Computed values

At the DFT (PBEsol) level, GaAl3SbAs3 (R3m) (-3.6% uniaxial strain along [1-100]) shows an elastic strain energy of 9.879 meV per atom and an applied uniaxial stress (σ > 0 for tension) of -3.564 GPa.